monoclinic SrZnC2N4 (P2_1/m), Al_C center (site 1 of 2), 1 of 8 replaced
functional: HSE06
remark: doubtful: a missing or small moment may come from starting with too little spin, or none
calculated largest eigenvalue gap in the neighborhood of the Fermi level: 3.424 eV
calculated ε(lowest unoccupied) − ε(highest occupied): 0.000 eV